Simulation summary

Compound  Space group  System  Functional  Remark  Frequency of the lowest Γ-point optical mode (negative values denote imaginary frequencies) [cm⁻¹]
MgCr2TaO6  R3  -  CHGNet 0.3.0 (machine-learned potential)  -  -81.51
Cu₃NiPt₂  C2/m  -  PET-OMat-S (machine-learned potential)  -  83.02
Br₂I₄NbRb₂  C2/m  -  SevenNet-0 (machine-learned potential)  -  12.89
Al₂CSi  R-3m  -  MACE-MPA-0 (machine-learned potential)  -  25.14
C7H5F2NO  P21  at 6 GPa  rVV10  -  82.84
B₆MgNb₂  P6/mmm  -  PET-MAD-S 1.6 (machine-learned potential)  -  214.7
lithium aluminum disulfide  I-42d  -  HSE06  -  138.3
AlAuO₂  R3m  -  MACE-MPA-0 (machine-learned potential)  doubtful: it relaxed to a cell whose proportions differ from the given one's by over 8%  -28.68
C₃H₉ISn  P2₁/m  -  rVV10  -  -32.77
Ca3Al3Sn2TaO14  P321  -  MACE-MPA-0 (machine-learned potential)  -  -56.11
F₅ScSr  Immm  -  PET-MAD-S 1.6 (machine-learned potential)  -  20.78
AgCu₄Ni₂  Imm2  -  EAM (force field)  -  59.39